First-principles data

compound & symmetry & method & remark & result & experiment \\
\hline
Sc7IrMo8O32 & No. 12 & DFT-HSE06 & - & net magnetic moment 0.0 μB/atom & - \\
Be3TeSe2 & Cc & r2SCAN+rVV10 & - & shear modulus 51 GPa; Young's modulus 125 GPa & - \\
K2Ta3Se6 & P-62m & DFT-r2SCAN & - & shear modulus 30 GPa; Young's modulus 77 GPa & - \\
Ba8Lu3HfTa4O24 & No. 221 & DFT-r2SCAN & - & volume 15 Å³/atom & - \\
Ge3Se4 & No. 12 & r2SCAN+rVV10 & - & shear modulus 25 GPa; Young's modulus 66 GPa & - \\
Ta6Au3N2 & No. 12 & DFT-r2SCAN & - & density 16.68 g/cm³; energy above competing phases 69 meV/atom; cohesive energy 6.64 eV/atom; states at Fermi level 0.62 per eV per atom & - \\
Pd3Pb & No. 221 & DFT-r2SCAN & - & density 12.96 g/cm³; energy above competing phases -64 meV/atom; cohesive energy 4.10 eV/atom; states at Fermi level 0.17 per eV per atom & density = 13.32 g/cm³ (synthetic) \\
K3DyMgHfO6 & No. 182 & DFT-HSE06 & - & formation energy -2.7 eV/atom & - \\
Zr2GeSeS4 & No. 160 & DFT-HSE06 & - & calculated least direct gap 1.57 eV; calculated band gap with spin-orbit coupling 0.99 eV; density 3.54 g/cm³; energy above competing phases 21 meV/atom & - \\
Ga3AlAs4 & I-42m & DFT-r2SCAN & - & volume 23 Å³/atom & - \\
K2SbOF5 & No. 144 & r2SCAN+rVV10 & - & volume 15 Å³/atom & - \\
(011)-oriented Pd3As surface & No. 62 & DFT-r2SCAN & on (011), next to Pd & barrier to splitting adsorbed H2 in r2SCAN 0.16 eV; energy of H2's fragments side by side in r2SCAN -0.52 eV; transition-state energy for splitting H2 in r2SCAN -0.06 eV & - \\